First-principles data

Compound & Symmetry & Functional & Position of the reflectivity dip [nm] & Reflectance at the dip [%] \\
\hline
tetragonal ScCuAg$_{2}$ & #119 & DFT-r2SCAN & 490 & 39 \\